PBEsol+D3 predicts that a (010) slab of Hg2CdTe3 (Cc, No. 9) (6.9 Å film) has an ionization energy of 5.03 eV.
N12 gives Bi2CuO4 (P4/ncc) (remark: not the ground state; doubtful: it includes the strain energy of another functional's geometry) a formation energy of -1.05 eV per atom.